Crystal; Symmetry; System; Functional; Result; measured
I; P3_121; -; DFT-PBE; "mass per unit volume 4.40 g/cc; decomposition energy ΔE_d (compound minus competing phases) 24 meV per atom; cohesive energy 1.30 eV/atom"; "I (Cmce): cohesive energy = 1.107 eV per atom (atomization enthalpy at 298 K); I (orthorhombic, Cmce): density = 4.94 g/cm³ (293 K)"
Bi1 Cs3 Sn3; R3c; -; r²SCAN+rVV10; "mass per unit volume 4.83 g/cc; decomposition energy ΔE_d (compound minus competing phases) 32 meV per atom; cohesive energy 2.59 eV/atom"; -
Cs1 Nb1 O6 U1; P2_1/c; -; DFT-r2SCAN; "mass per unit volume 5.43 g/cc; decomposition energy ΔE_d (compound minus competing phases) -21 meV per atom; cohesive energy 6.32 eV/atom"; -
Ca1 Ga1 Li1 N2; P2_1/c; -; r²SCAN+rVV10; "mass per unit volume 4.14 g/cc; cohesive energy 4.21 eV/atom"; Ca1 Ga1 Li1 N2 (monoclinic): density = 4.042 g/cm³ (173 K, calculated from X-ray cell)
Cu1 Ge1 La1; P6_3/mmc; -; DFT-r2SCAN; "mass per unit volume 6.91 g/cc; decomposition energy ΔE_d (compound minus competing phases) -58 meV per atom; cohesive energy 4.65 eV/atom; DOS at the Fermi level 0.19 per eV per atom"; -
Mo1 S2 Te2 Zr1; P3m1; -; DFT-r2SCAN; "mass per unit volume 5.39 g/cc; cohesive energy 4.67 eV/atom; DOS at the Fermi level 0.158 per eV per atom"; -
Ba2Hg2O3I2; P-1; -; DFT-r2SCAN; "mass per unit volume 6.49 g/cc; decomposition energy ΔE_d (compound minus competing phases) 30 meV per atom; cohesive energy 3.42 eV/atom"; -
MgBeZnAs2; P3m1; -; DFT-r2SCAN; "mass per unit volume 4.69 g/cc; decomposition energy ΔE_d (compound minus competing phases) 50 meV per atom; cohesive energy 2.93 eV/atom"; -
Al2 O6 Ti1 V1; P1; -; r²SCAN+U; mass per unit volume 4.36 g/cc; -
N2 P1; Pa-3; -; DFT-PBE; "mass per unit volume 3.64 g/cc; decomposition energy ΔE_d (compound minus competing phases) 1011 meV per atom; cohesive energy 3.90 eV/atom; DOS at the Fermi level 0.24 per eV per atom"; -
Ba2Mn3As4; Imm2; -; DFT-r2SCAN; "mass per unit volume 5.59 g/cc; decomposition energy ΔE_d (compound minus competing phases) 9 meV per atom; cohesive energy 3.78 eV/atom; DOS at the Fermi level 0.02 per eV per atom"; -
La1 O1 Sc1 Se2; C2/m; -; r²SCAN+rVV10; "mass per unit volume 5.74 g/cc; decomposition energy ΔE_d (compound minus competing phases) 55 meV per atom; cohesive energy 6.11 eV/atom"; -
Pb3O2S; I4/mmm; -; DFT-r2SCAN; "mass per unit volume 7.63 g/cc; cohesive energy 3.79 eV/atom"; -
Cs1 Sb1 Se2; C2/c; -; optB86b-vdW; "mass per unit volume 4.33 g/cc; decomposition energy ΔE_d (compound minus competing phases) 36 meV per atom"; Cs1 Sb1 Se2 (P21/c): density = 4.92 g/cm³ (direct density measurement)
Ag2BaTiS4; Fddd; -; DFT-PBE; "mass per unit volume 4.55 g/cc; decomposition energy ΔE_d (compound minus competing phases) -6 meV per atom; cohesive energy 4.14 eV/atom"; -
As1 Hg1 K1; P6_3/mmc; -; HSEsol; "mass per unit volume 5.95 g/cc; decomposition energy ΔE_d (compound minus competing phases) -61 meV per atom"; -
Li1 Mo1 O2; P-1; spin-paired calculation; r²SCAN+U; mass per unit volume 6.07 g/cc; -
Co1 Cs4 S4; P-42_1c; -; DFT-r2SCAN; "mass per unit volume 3.59 g/cc; decomposition energy ΔE_d (compound minus competing phases) 111 meV per atom; cohesive energy 3.12 eV/atom"; -
Au1 Sn1 Ta6; Pm-3; -; DFT-PBE; "mass per unit volume 15.81 g/cc; cohesive energy 6.89 eV/atom; DOS at the Fermi level 1.63 per eV per atom"; -
BaIn2Te4; I422; -; r²SCAN+rVV10; "mass per unit volume 5.57 g/cc; decomposition energy ΔE_d (compound minus competing phases) 12 meV per atom; cohesive energy 3.45 eV/atom"; -
Cd1 Pt3; Cmmm; -; DFT-r2SCAN; "mass per unit volume 18.10 g/cc; cohesive energy 4.77 eV/atom; DOS at the Fermi level 0.80 per eV per atom"; -
Eu1 Ge2 Ru2; I4/mmm; -; DFT-r2SCAN; "mass per unit volume 8.96 g/cc; decomposition energy ΔE_d (compound minus competing phases) -115 meV per atom; cohesive energy 5.11 eV/atom; DOS at the Fermi level 0.73 per eV per atom"; -
Cu2 Sn2 Sr1; I4/mmm; -; DFT-r2SCAN; "mass per unit volume 6.77 g/cc; cohesive energy 3.49 eV/atom; DOS at the Fermi level 0.38 per eV per atom"; -
Sr2NiOsO6; P21/c; -; DFT-r2SCAN; "mass per unit volume 7.16 g/cc; decomposition energy ΔE_d (compound minus competing phases) -34 meV per atom; cohesive energy 5.42 eV/atom; DOS at the Fermi level 0.47 per eV per atom"; -
Cl5 Eu3 H1 S1; Cm; -; r²SCAN+rVV10; "mass per unit volume 4.39 g/cc; cohesive energy 4.25 eV/atom"; -
Li6 S9 Sb4; C2/m; -; DFT-PBEsol; mass per unit volume 3.41 g/cc; -
B2 Ca1 Ir3; P6/mmm; -; DFT-PBE; "mass per unit volume 13.11 g/cc; decomposition energy ΔE_d (compound minus competing phases) 11 meV per atom; cohesive energy 6.64 eV/atom; DOS at the Fermi level 0.17 per eV per atom"; -
B3 Na3 O16 Si5; P2_1; -; DFT-r2SCAN; "mass per unit volume 2.70 g/cc; decomposition energy ΔE_d (compound minus competing phases) 23 meV per atom; cohesive energy 6.12 eV/atom"; -
Co9 Fe5 La2 Zn3; R3m; -; DFT-r2SCAN; "mass per unit volume 8.00 g/cc; decomposition energy ΔE_d (compound minus competing phases) 174 meV per atom; cohesive energy 4.16 eV/atom; DOS at the Fermi level 0.63 per eV per atom"; -
Fe2 O3; R-3; -; DFT-r2SCAN; "mass per unit volume 5.07 g/cc; cohesive energy 5.16 eV/atom"; "Fe2 O3 (R-3c): cohesive energy = 2404.3 kJ/mol (298.15 K, atomisation enthalpy at 298 K); Fe2 O3 (haematite, R-3c): density = 5.2 g/cm³"
F6 Mg1 Sn2; C2/c; -; DFT-r2SCAN; "mass per unit volume 3.43 g/cc; decomposition energy ΔE_d (compound minus competing phases) 31 meV per atom; cohesive energy 4.35 eV/atom"; -
Cs1 Nb1 O6 Te1; Imma; -; DFT-PBE; "mass per unit volume 5.23 g/cc; decomposition energy ΔE_d (compound minus competing phases) -71 meV per atom; cohesive energy 5.07 eV/atom"; -